First-principles data

SiTe₄Y₄ (I4/m, no. 87), element: Si, hole: whole / r2SCAN, with a whole hole / cross-section at the first peak of the Si K edge with a whole hole 0.182 Mb